formula & symmetry & system & theory & remark & result \\
\hline
monoclinic CdPtGeO$_5$ & No. 15 & self-trapped hole polaron & r2SCAN & no self-trapped carrier was found & polaron stabilization energy 0.00 eV \\
Mg2Cd2TeSe3 & C2 & (101) surface, ending in Mg over Cd2TeSe3, from the bulk band edges & HSE06 & - & conduction band minimum below the vacuum level 4.02 eV \\
tetragonal RbAlF$_4$ (rubidium tetrafluoroaluminate) & No. 127 & (100) face, F termination above RbAlF$_2$ & r2SCAN & - & surface relaxation Δz of the outer F atoms (relative to the slab center, outward positive) -0.05 angstrom \\
alpha-Al2O3 & R-3c & Sn on Al's site & HSE06 & shallow levels aren't counted & highest thermodynamically stable charge state 1 e; most negative stable charge state -1 e \\
strontianite (strontium carbonate) & No. 62 & N$_\text{O}$, Wyckoff position 4c at (0.1, 0.25, 0.59) & r2SCAN with HSE06 band edges & further charges may be stable & trap level E$_t$ − E$_v$ (-/0) 3.10 eV; trap depth E$_c$ − E$_t$ (-/0) 3.34 eV \\
monoclinic LaPO$_4$ (lanthanum phosphate) & No. 14 & (001) face, O termination above 2 O, from the bulk band edges & r2SCAN & - & conduction band minimum below the vacuum level 2.32 eV \\
β1-Cu3Al & Fm-3m & dilute Zr solute & r2SCAN & it replaces Al & ΔH$_{soln}$ (at solute saturation) 1.60 eV; volume change of the host lattice 9.5 Å³ per solute atom \\
monoclinic HfZrO$_4$ (HZO) & No. 7 & Y$_\text{Zr}$-Ta$_\text{Hf}$ pair, chemically ordered alloy & HSE06 & - & complex binding energy ((Ta$_\text{Hf}$-Y$_\text{Zr}$)$^{•}$ from Ta$_\text{Hf}^{•}$ + Y$_\text{Zr}^{×}$, > 0 is attractive) 0.14 eV; complex binding energy ((Ta$_\text{Hf}$-Y$_\text{Zr}$)$^{×}$ from Ta$_\text{Hf}^{•}$ + Y$_\text{Zr}$′, > 0 is attractive) 0.26 eV; complex binding energy ((Ta$_\text{Hf}$-Y$_\text{Zr}$)′ from Ta$_\text{Hf}^{×}$ + Y$_\text{Zr}$′, > 0 is attractive) 0.13 eV \\
wolframite-type MgMoO4 & P2/c & Gd on Mg's site & HSE06 & further charges may be stable; 4f levels left out & trap level E$_t$ − E$_v$ (0/+) 3.45 eV; trap depth E$_c$ − E$_t$ (0/+) 0.49 eV \\
MnP2O6 & C2/c & (100) surface, ending in O over P, from the bulk band edges & HSE06 & - & ionisation energy 8.16 eV \\
monoclinic zirconia & No. 14 & Al$_\text{Zr}$-Al$_\text{Zr}$ pair & r2SCAN & - & metastable trap level E$_t$ − E$_v$ (-/0) 1.51 eV; metastable trap level E$_t$ − E$_v$ (2-/-) 0.58 eV \\
Fe2Se3S & Pm & (100) surface, ending in Se over Fe & r2SCAN & - & WF 5.52 eV \\
Pb2O3 & R-3 & interstitial H, in equilibrium with the phases into which the crystal would decompose & r2SCAN+rVV10 with HSE06 band edges & further charges may be stable & formation energy (E$_F$ = E$_g$/2) 0.68 eV \\
MgF2 & I41/amd & F migration by the vacancy mechanism, charge: -1, path: the easiest that leads in all three directions & r2SCAN on a learned potential's paths & - & 3D migration barrier 0.95 eV \\
monoclinic CuGaOS & No. 14 & S$_\text{O}$, at the chemical potential limit most favorable to the defect & r2SCAN with HSE06 band edges & - & formation energy (E$_F$ = E$_g$/2) 0.99 eV \\
monoclinic Bi$_2$MgO$_4$ & No. 12 & Sn$_\text{Bi}$, at the chemical potential limit most favorable to the defect & r2SCAN with HSE06 band edges & - & formation energy (E$_F$ = E$_g$/2) 1.23 eV \\
2H-aluminum nitride & - & Cr$_\text{Al}$, at the chemical potential limit most favorable to the defect & r2SCAN with HSE06 band edges & - & formation energy (E$_F$ = E$_g$/2) 1.72 eV \\
triclinic Na$_4$PbO$_4$ (sodium orthoplumbate) & No. 2 & self-trapped hole polaron & r2SCAN & - & polaron stabilization energy 0.72 eV; level energy relative to the VBM (E − E$_{VBM}$) 1.77 eV; strain energy of the distorted lattice 1.05 eV \\
orthorhombic Mo$_2$O$_4$(P$_2$O$_7$) & No. 62 & H$_\text{i}$, at the chemical potential limit most favorable to the defect & r2SCAN with HSE06 band edges & - & formation energy (charge +1, Fermi level at VBM) -2.21 eV; formation energy (charge 0, Fermi level at VBM) 1.05 eV \\
zircon-type hafnium silicate & - & B$_\text{Si}$-B$_\text{Si}$ pair & r2SCAN & the host may rearrange around B_Si–B_Si(0) & metastable trap level E$_t$ − E$_v$ (-/0) 0.48 eV \\
SnPO3F & P21/c & Sb on Sn's site & r2SCAN+rVV10 with HSE06 band edges & further charges may be stable & emission linewidth at 300 K for hole capture by the 0 charge state 0.85 eV \\
rhombohedral K$_2$SrNb$_6$Cl$_{18}$(01-12) surface & No. 148 & K termination above 2 Cl, from the bulk band edges & HSE06 & - & ionisation energy 4.96 eV \\
CuAu-type copper indium sulfide & - & V$_\text{Cu}$ & r2SCAN with HSE06 band edges & - & trap level E$_t$ − E$_v$ (-/0) 0.06 eV; trap depth E$_c$ − E$_t$ (-/0) 1.06 eV \\
monoclinic KCrF$_3$ (potassium chromium trifluoride) & No. 12 & (021) face, 2 F termination above F & r2SCAN+U & - & E$_{surf}$ 0.31 J m⁻² \\